Calculated properties

BaAsF [Cmcm, #63], +1% biaxial strain in the (001) plane; DFT-r2SCAN; unit-cell edge length a: 4.557 angstrom; unit-cell parameter b: 14.89 angstrom; c-axis lattice parameter: 4.316 angstrom; D$_{calc}$: 5.244 g cm⁻³; ⟨d$_{NN}$⟩: 2.600 angstrom; distance from fluorine to the closest atom in its first coordination shell: 2.657 angstrom
Cd$_{4}$Zn$_{3}$S$_{5}$Te$_{2}$ [R3m, #160], +1% biaxial strain in the (0001) plane; DFT-r2SCAN; unit-cell edge length a: 4.160 angstrom; c-axis lattice parameter: 71.81 angstrom; D$_{calc}$: 4.911 g cm⁻³; ⟨d$_{NN}$⟩: 2.488 angstrom; distance from cadmium to the closest atom in its first coordination shell: 2.511 angstrom; longest Cd bond length in the first coordination shell: 2.807 angstrom